[PET-OMAD-S (machine-learned potential)] HgTe [F-43m]: energy relative to the P3121 structure = -30.04 meV/atom